## wurtzite Al<sub>0.86</sub>Sc<sub>0.14</sub>N(0001) film sandwiched between Ta-terminated TaN(111) electrodes under short-circuit conditions, film thickness 8 cation planes, less abundant cation ordered in zigzag chains, rock-salt-structured TaN strained in-plane to match the film, atomically sharp interfaces, single-domain state
RPBE on r2SCAN+rVV10 geometries results
remark: not checked against measurements; an electrode reconstructed
E<sub>⊥</sub> in the film (normal to the film plane, negative if opposing P): 1.0 MV/cm

## a shorted capacitor of polar (Pca21) Hf0.5Zr0.5O2 (001) between Ti-ended TiC(111) electrodes, 8 cation planes thick, ordered alloy, rock-salt TiC strained to fit the film, abrupt single-domain model, polarization counted from cubic fluorite
TASK on r2SCAN+rVV10 geometries results
remark: not checked against measurements; the film became distorted at an interface
E<sub>⊥</sub> in the film (normal to the film plane, negative if opposing P): -3.5 MV/cm

## Pca2_1 Hf<sub>0.5</sub>Zr<sub>0.5</sub>O<sub>2</sub>(111) ferroelectric capacitor with Pt(111) electrodes under short-circuit boundary conditions, 6 cation planes thick, ordered alloy, fcc Pt strained to fit the film, abrupt single-domain model, polarization counted from cubic fluorite, with 1/2 O removed for each outermost cation at its top interface, polarized toward the top interface
r2SCAN+rVV10 results
remark: not checked against measurements; an electrode reconstructed
E<sub>⊥</sub> in the film (normal to the film plane, negative if opposing P): -1.6 MV/cm

## wurtzite AlN(0001) film sandwiched between Ti-terminated TiN(111) electrodes under short-circuit conditions, 8 cation planes thick, rock-salt TiN strained to fit the film, abrupt single-domain model, with 2/3 N added for each outermost cation at its top interface, polarized away from the top interface
LDA on r2SCAN+rVV10 geometries results
remark: not checked against measurements; an electrode reconstructed
E<sub>⊥</sub> in the film (normal to the film plane, negative if opposing P): -3.4 MV/cm